Simulation summary

With r2SCAN+rVV10, we obtain for (La, W) co-doped monoclinic HfO2 (P21/c) with 6.25% La and 3.12% W on the cation sites (stress-free, one quasi-random Hf29La2WO64 cell) a density of 9.899 g/cm³ and an effective polar phonon frequency of 328 cm-1.

With DFT (r2SCAN), we obtain for a Zn atom (bonded to 5 O; to 4 O without the defect; 3.71 Å from the defect) at an O vacancy with one H 3.0 Å away (charge -1; as H on metal; the missing O was bonded to 1 In and 3 Zn; the metals nearest to the vacant site are Zn at 1.4 Å, Zn at 1.5 Å, In at 2.1 Å, Zn at 2.5 Å and Zn at 3.2 Å) in a-InZnO (In:Zn = 1:3) (remark: not checked against measurements; a learned potential made the glass; it may ionize in a larger cell; metals trap two of the electrons, and in HSE06 such forms are almost never as stable as charge +1; without the cell's charged background, about 0.2 eV higher per unit of positive charge; with the core hole its sign may differ) an initial-state Zn 1s binding-energy shift (relative to its element's mean in the defect-free film) of -0.10 eV and an initial-state Zn 1s binding-energy shift (relative to the same atom without the defect) of -0.09 eV.

Calculations on an As vacancy defect complexed with a Sn-for-Ga substitution in GaAs (in its lowest form at each charge) with hybrid DFT (HSE06) yield a lowest principal value of the elastic dipole (positive if it expands the crystal) (charge +2, Fermi level at the valence band top) of 2.8 eV, a middle principal value of the elastic dipole (positive if it expands the crystal) (charge +2, Fermi level at the valence band top) of 6.1 eV and a highest principal value of the elastic dipole (positive if it expands the crystal) (charge +2, Fermi level at the valence band top) of 6.1 eV.

Calculations on a Si vacancy defect complexed with an As-for-Si substitution in 4H-SiC (space group P63mc, hexagonal) (on the hexagonal site of Si and the quasi-cubic site of Si, net spin 1 μB at charge -2 and 0 μB at charge -3, in a metastable form at charge -2) with DFT (r2SCAN) (remark: such energies were too low in their lab check) yield a vertical photoionization energy (electron release from charge -3) of 0.51 eV and a vertical emission energy if radiative (hole capture at charge -3) of 2.10 eV.